Computed values

## wurtzite GaN alloyed with Ca and Hf at 8.33% and 8.33% of the cation sites, respectively, (0001) film at +2% biaxial strain, one quasi-random Ga40Ca4Hf4N48 cell, uniform polarization reversal through the layered hexagonal structure
r2SCAN+rVV10 results
remark: this method missed its lab check; real films switch at far lower fields
forward-switching intrinsic Ec, from the steepest gradient of the energy–polarization path: 28.4 MV/cm
intrinsic Ec from the steepest slope of the path (backward): 27.6 MV/cm

## an As vacancy near the interface of Al2O3 on As-terminated GaAs(001), 6.5 Å into the GaAs from interface 1, the upper As-terminated (001) face of GaAs against Al2O3, at a site bonded to 4 Ga
HSE06 results
remark: one site in one model; the defect moves or rebonds away from this site; not converged with the cell's size; this method missed its lab check; includes rebonding
total mass-weighted displacement, -1/-3: 14.8 amu^½ Å

## gaseous Sn(NMe2)4, name: tetrakis(dimethylamido)tin (TDMASn)
binary-encounter-Bethe (BEB) theory on G0W0 levels//ωB97X-D3(BJ) results
remark: this method missed its lab check
total electron-impact ionization cross section at the peak: 39.1 Å²

## dimolybdenum carbide (space group No. 60), interstitial gold diffusion, axes a < c < b
r2SCAN results
Bader charge on Au in the most stable configuration: -1.12 e
Au magnetic moment in the lowest-energy configuration: 0 μ_B
defect relaxation volume in the ground state: 22.9 Å3
closest Au-Mo contact in the lowest-energy structure: 2.39 Å

## otherwise Cl-covered Ge(001)-2×1, reaction SiH3Cl(g) → SiH2Cl* + H* (dissociative adsorption) at the two atoms of one dimer (bare Ge and bare Ge), 2.56 nm² cell
RPBE//r2SCAN+rVV10 results
remark: not checked against measurements
precursor-state adsorption energy before reaction (negative = bound): 0.00 eV
energy of the product relative to the separated reactants: -0.78 eV

## amorphous In-Ga-Zn oxide (In:Ga:Zn = 4:1:1), In atom (bonded to 6 O; 2.68 Å from the defect) (the higher in coupling of 2 such) at interstitial H (charge +1; as a hydroxyl; nearest metals In at 2.6 Å, In at 2.7 Å, In at 2.7 Å, In at 3.0 Å and In at 3.1 Å)
r2SCAN results
remark: such values missed their lab check, which had only other elements; a learned potential made the glass
¹¹⁵In nuclear quadrupole coupling constant (C_Q): 70 MHz
electric field gradient asymmetry parameter: 0.79

## reaction Ru(acac)2(CO)2* + O* → Ru(CH3C(O)CHC(CH2)O)(acac)(CO)2* + OH* on Ru(0001) precovered with 7.5 O per nm², 1.59 nm² cell, acac: acetylacetonate
rev-vdW-DF2 results
remark: this method missed its lab check on clean surfaces' barriers
ΔE‡ from the separately adsorbed reactants: 1.05 eV

## gas-phase dissociative ionization e⁻ + CoCp(C2Me2)(CO) → CoCp(C2Me2) + CO⁺ + 2 e⁻, C2Me2: 2-butyne
r2SCAN-D4//ωB97X-D3(BJ) results
remark: not checked against measurements; the double hybrid and the other functionals disagree; a ground state's spin is unsure
Eth (thermochemical, 0 K): 15.27 eV

## ordered Hf0.5Zr0.5O2 (space group No. 7), hydrogen–gallium complex (H_i–Ga_Hf), polar orthorhombic phase, Hf and Zr in alternate (001) planes, charge -1, spin 1/2, about C1 symmetry, nucleus: H with 1 O at 1.02 Å, 1 Ga at 1.90 Å and 1 Hf at 2.56 Å, part of the defect, 1.9 Å from the atom with the most spin
HSE06 results
remark: this charge is never the stable one
weakest principal component of the ¹H hyperfine interaction: 11.3 MHz
¹H hyperfine parameter A2 (principal values ordered by magnitude): 12.2 MHz
¹H A-tensor principal component of greatest magnitude: 104 MHz

## amorphous Ga-Zn oxide (Ga:Zn = 1:1), Zn atom (bonded to 4 O; 4.00 Å from the defect) at an O vacancy (charge 0; the missing O was bonded to 2 Ga and 1 Zn; nearest metals Ga at 1.4 Å, Zn at 1.9 Å, Ga at 2.0 Å, Ga at 3.3 Å and Ga at 3.4 Å)
r2SCAN results
remark: not checked against measurements; a learned potential made the glass; with the core hole its sign may differ
ΔEB(Zn 1s, initial state) with respect to the pristine-film Zn average: 0.01 eV
initial-state ΔBE(Zn 1s) vs. the same atom without the defect: 0.22 eV

## chlorinated α-Al2O3(0001) (terminal Cl density 5.1 nm⁻², bridging OH density 5.1 nm⁻²), reaction O-H* + AlCl3 → O-AlCl2* + HCl (first ligand exchange), 1.37 nm² cell
HSE06-D3(BJ)//r2SCAN+rVV10 results
remark: not checked against measurements
energy of adsorption of the unreacted species (exothermic taken as negative): -0.86 eV
energy of reaction ΔEr (reactants and products both separated): -0.35 eV
reaction energy ΔE from non-interacting reactants to adsorbed products, desorption not included: -0.52 eV
energy change on desorption of the product molecule (adsorbed → gas): 0.17 eV

## amorphous 2:3:1 indium-gallium-zinc oxide, Ga atom (bonded to 5 O at 1.89 to 2.01 Å), defect-free, quenched sample 6
HSE06 on r2SCAN geometries results
remark: such values missed their lab check; a learned potential made the glass
C_Q(⁷¹Ga): -6.2 MHz